LAK on r²SCAN geometries gives an In atom (bonded to 6 O; 2.68 Å from the defect) at interstitial H (charge -1; as H on metal; nearest metals Zn at 1.6 Å, Zn at 1.7 Å, In at 2.7 Å, Zn at 2.7 Å and In at 2.8 Å) in non-crystalline In-Zn oxide of metal composition In:Zn = 1:3 (remark: such values missed their lab check, which had only other elements; a learned potential made the glass; usually not the lowest form at this charge) an indium-115 quadrupolar coupling C_Q of 208 MHz. r²SCAN predicts that an In atom (bonded to 5 O; 3.78 Å from the defect) at an O vacancy holding one H (charge -1; as H on metal; the missing O was bonded to 2 Ga and 1 Zn; nearest metals Zn at 1.4 Å, Ga at 1.4 Å, Ga at 2.0 Å, Zn at 3.4 Å and Zn at 3.7 Å) in amorphous InGaZnO4 (cooled at 3 K/ps) (remark: such values missed their lab check, which had only other elements; a learned potential made the glass; it may ionize in a larger cell; metals trap two of the electrons, and in HSE06 such forms are almost never as stable as charge +1) has an indium-115 quadrupolar coupling C_Q of -138 MHz and a η (EFG) of 0.75. HSE06 on r²SCAN geometries predicts that an In atom (bonded to 5 O at 2.02 to 2.28 Å) in amorphous In-Ga-Zn oxide (In:Ga:Zn = 10:1:1) (defect-free, quenched sample 3) (remark: such values missed their lab check, which had only other elements; a learned potential made the glass) has an indium-115 quadrupolar coupling C_Q of -375 MHz. r²SCAN with semicore states predicts that an In atom (bonded to 6 O at 2.18 to 2.35 Å) in In-Ga-Zn oxide (amorphous, 3:1:2 metal atomic ratio) (non-defective cell, melt-quench realization 6) (remark: such values missed their lab check, which had only other elements; a learned potential made the glass) has an indium-115 quadrupolar coupling C_Q of 198 MHz.